Calculated properties

compound	system	method	remark	bond strength (BDE, 0 K) [eV]
reaction FeI(CO)2(g) → Fe(CO)2(g) + I(g)	-	CCSD(T)//ωB97X-D3(BJ)	not checked against measurements; spin-contaminated	2.80
reaction AsF2(g) → AsF(g) + F(g)	-	B2GP-PLYP-D3(BJ)//ωB97X-D3(BJ)	not checked against measurements	4.53
removal of OH from gaseous NH2OH to leave NH2	parent molecule: hydroxylamine	CCSD(T)//ωB97X-D3(BJ)	not checked against measurements	2.62
the gas-phase dissociation C6H6 → Ph + H	parent molecule: benzene	B2GP-PLYP-D3(BJ)//ωB97X-D3(BJ)	not checked against measurements	4.77
reaction AlH(OH)2(g) → Al(OH)2(g) + H(g)	-	r2SCAN-D4//ωB97X-D3(BJ)	not checked against measurements	3.46
reaction CHI(g) → CI(g) + H(g)	-	CCSD(T)//ωB97X-D3(BJ)	not checked against measurements; a ground state's spin is unsure; spin-contaminated	3.41
reaction Si3Cl8(g) → SiCl3SiCl2SiCl2(g) + Cl(g)	parent molecule: octachlorotrisilane	B2GP-PLYP-D3(BJ)//ωB97X-D3(BJ)	not checked against measurements	4.49
removal of C2H4 from gaseous Rh(C2H4)2 to leave Rh(C2H4)	-	r2SCAN-D4//ωB97X-D3(BJ)	not checked against measurements	1.65